Within r2SCAN with spin–orbit coupling, Fe6CoRh5 (Immm, #71) is found to have a magnetic anisotropy energy density of 0.017 MJ/m³ and a MCA energy of 0.0024 meV per magnetic atom.

Within r2SCAN with spin–orbit coupling, V3Ni4Si4 (Immm, #71) is found to have a magnetic anisotropy energy density of 0.092 MJ/m³ and a MCA energy of 0.026 meV per magnetic atom.

Within r2SCAN with spin–orbit coupling, Sr3MnN3 (P6_3/m, #176) is found to have a magnetic anisotropy energy density of 0.12 MJ/m³ and a MCA energy of 0.10 meV per magnetic atom.

Within r2SCAN with spin–orbit coupling, Ni9Cu2Zn (P4/mmm) is found to have a magnetic anisotropy energy density of 0.013 MJ/m³ and a MCA energy of 0.0012 meV per magnetic atom.

MnRhPd2 (P4/mmm) was studied in r2SCAN with spin–orbit coupling, where its magnetic anisotropy energy density equals -0.32 MJ/m³ and its MCA energy equals -0.12 meV per magnetic atom.

Within r2SCAN with spin–orbit coupling, V4MnFe (C2/m, #12) is found to have a magnetic anisotropy energy density of 0.014 MJ/m³ and a MCA energy of 0.0011 meV per magnetic atom.

Within r2SCAN with spin–orbit coupling, Li2CrTiSe4 (P2/m) is found to have a magnetic anisotropy energy density of 0.19 MJ/m³, a MCA energy of 0.089 meV per magnetic atom, an anisotropy field of 1.5 T, a magnetic hardness parameter κ of 1.58 and a theoretical maximum energy product of 19 kJ/m³.

Within r2SCAN with spin–orbit coupling, V2CrB2 (P4/mbm, #127) is found to have a magnetic anisotropy energy density of -0.22 MJ/m³ and a MCA energy of -0.064 meV per magnetic atom.